{"compound": "Cl5 Ga1 Mn1", "space_group": "C2/c", "method": "r2SCAN+U+rVV10", "Néel temperature TN [K]": 16, "mean-field transition temperature TMF [K]": 50, "θCW [K]": -55, "energy width of the spin-wave spectrum [meV]": 5.3, "max. magnon speed [km s⁻¹]": 3.5, "minimum spin-wave velocity [km s⁻¹]": 0.26}